Q: What does r²SCAN give for La at the Ba position (LaBa) in BaLiP [P-6m2] (1 in 8)?
A: The substitutional energy is 0.21 eV.

Q: What does r²SCAN give for Ga2ZnCu2Se2S3 [Cm]?
A: The mean S–neighbor distance (4 nearest neighbors) is 2.307 Å and the mean Se–neighbor distance (4 nearest neighbors) is 2.426 Å.

Q: What does HSE06 give for Ge substituting for Al (site 2 of 2) in InAlSb2 [R3m] (1 in 8)?
A: The substitutional energy is 1.32 eV.

Task: estimate the PET-OMat-S (machine-learned potential) result for RuSr3C4 [C2/m].
Answer: G_VRH 22.70 GPa, Hill-averaged Young's modulus 60.01 GPa, Poisson's ratio (Voigt–Reuss–Hill average) 0.321, speed of sound (longitudinal, polycrystalline) 4.370 km s⁻¹, polycrystalline shear wave velocity 2.242 km s⁻¹ and θD^el 280.5 K

Q: What does r²SCAN+SOC give for the (1 1 0) surface of Hf3SiN [Cmcm] (6.4 Å film)?
A: The work function Φ is 3.57 eV.

Task: estimate the r²SCAN+D3(BJ) result for a neutral Te vacancy (VTe) (site 4 of 4) in InSb4Te7 [P-3m1] (36-atom cell).
Answer: average outward movement of the atoms coordinating the defect site -0.178 Å and maximum displacement of a host atom from its unrelaxed position 0.348 Å

Task: estimate the HSE06 result for B substituting for Cu (site 1 of 2) in Cu3AsSe4 [I-42m] (1 in 12) (remark: doubtful: it includes the strain energy of another functional's geometry).
Answer: substitutional energy 1.27 eV

Task: estimate the HSE06 result for LiNbO3-type magnesium titanate [R3c].
Answer: theoretical largest gap near EF 5.175 eV and theoretical HOMO-LUMO energy gap ΔEHL 5.175 eV
Experiment gives MgTiO3 (R-3) a band gap of 3.7 eV (298 K).